DFT results

With OFR2, we obtain for NiCo₃ (Pm3̄m) (fixed MoCo₃ cell) a DOS near EF (about ±0.2 eV) of 1.018 states/eV per atom, an avg. Fermi velocity vF of 3.230 10⁵ m/s, a degree of spin polarisation around EF of -73.10 % and a max. atomic spin moment ms of 1.794 μB. With BLYP, we obtain for CuAlSnSe₄ (I4̄) (remark: doubtful: it includes the strain energy of another functional's geometry) a heat of formation of -0.54 eV/atom.